DFT results

Calculations on the (0 1 1) facet of GeSiB39As39 [Pmm2] with r²SCAN (remark: may be polar) yield a γ_surf of 1.96 J/m2.
Calculations on rhombohedral NiF3 [R-3c] with r²SCAN yield a formation enthalpy of -1.94 eV per atom.
Calculations on BeInAsTe [Pmm2] (temperature: 300) with Boltzmann equation in PET-MAD, on a structure that the potential relaxed and DFT didn't yield a fractional contribution of the wave-like channel to κ_ph at T = 300 K from the BTE using a machine-learning potential (MLP) of 0.44 %, a four-phonon scattering rate normalized to the total rate for heat-carrying phonons at 300 K (BTE with MLP force constants) of 9.2 %, a MFP below which phonons contribute 50% of κ_lat at 300 K (ML potential, BTE) of 177.7 nm, a BTE-calculated a-axis lattice thermal conductivity κ_L at T = 300 K using a machine learning potential (MLP) of 17.05 W m⁻¹ K⁻¹, a b-axis lattice thermal conductivity at 300 K (machine-learned interatomic potential, phonon BTE) of 10.97 W m⁻¹ K⁻¹ and a c-axis phonon thermal conductivity κ_ph at T = 300 K (Boltzmann transport equation, MLFF) of 11.80 W m⁻¹ K⁻¹.
Calculations on Sr4Ga9Sn14 [I-4] (element: Sr) with a learned potential, harmonic, on a structure that the potential relaxed and DFT didn't yield a frequency of the softest zone-centre optic mode with a machine-learning interatomic potential (negative when imaginary) of 16 cm⁻¹, a MLIP highest zone-center phonon frequency without the non-analytical correction of 231 cm⁻¹, a lowest phonon frequency at cell-doubling wavevectors from a machine-learning potential (negative if imaginary) of -12 cm⁻¹ and a highest phonon frequency from a machine-learned interatomic potential of 231 cm⁻¹.
Calculations on the (1 1 1) facet of LuPtSn [F-43m] with r²SCAN yield a γ_surf of 1.25 J/m2.
With r2SCAN+rVV10, we obtain for NaAl(CN2)2 [Pnma] a formation enthalpy of -0.57 eV per atom.
Calculations on KInHf2N4 [R-3m] with HSE06 yield a calculated VBM–CBM gap of 3.32 eV.
With G0W0 with spin-orbit coupling, we obtain for B3 beryllium telluride a calculated VBM–CBM gap of 2.96 eV. In the lab, it shows a band gap of 2.8 eV (zinc blende, 300 K, indirect, optical reflection).